Computed values

When VWRh10 (space group Imm2) is calculated with SevenNet-0 (machine-learned potential), the B_0 is 255 GPa.

We ran rev-vdW-DF2 on P₂Se₃ (space group P3̄m1) and found that its B_0 is 42 GPa.

When zinc-blende ZnTe is calculated with DFT-LDA, the B_0 is 56 GPa. In experiments on ZnTe (F-43m), the bulk modulus is 51 GPa (cubic ZnS type, mean cation polyhedral modulus, equals crystal's by symmetry).

When CsUF₆ (space group R3̄) is calculated with SevenNet-0 (machine-learned potential), the B_0 is 17 GPa.